With DFT-r2SCAN, we obtain for CsZnInCl₆ (cesium zinc indium chloride) [P312] a mean electron effective mass of 0.79 electron masses.

Calculations on CaIrAl₅Ga intermetallic [P4mm] with DFT (LDA) (remark: doubtful: it includes the strain energy of another functional's geometry) yield a formation energy of -0.51 eV per atom.